{"formula": "rubidium calcium chloride (RbCa2Cl5)", "sg": "Immm, no. 71", "case": "(100) facet, 10.5 Å thick", "xc": "HSE06", "E_vac − E_VBM [eV]": 7.13}
{"formula": "intermetallic CaTi2Ga4", "sg": "I4/mmm, no. 139", "case": "(100) facet, 6.8 Å thick", "xc": "LDA", "D(E) averaged from about 0.2 eV below to about 0.2 eV above EF [states/eV per atom]": 0.817}